Calculated properties

crystal; case; functional; remark; surface energy [J/m²]
the (201) surface of antipolar orthorhombic (Pbca) Hf0.5Zr0.5O2; long axis a, bare, lowest termination found; r²SCAN+rVV10; not checked against measurements; 1.88
(101) surface of tetragonal (P42/nmc) HfO2; indexed on the primitive cell, with water at a chemical potential of -1.0 eV from a free molecule's energy at 0 K, lowest termination found; r²SCAN+rVV10; this method missed its lab check; 1.11
(100) surface of rutile (P42/mnm) TiO2; with water at a chemical potential of -1.0 eV from a free molecule's energy at 0 K, lowest termination found; r²SCAN+rVV10; this method missed its lab check; 0.94